{"compound": "CaRe3(OH)3S4·3H2O", "space_group": "P-3", "method": "r²SCAN+rVV10", "energy spacing of the two uppermost valence bands [eV]": 0.00}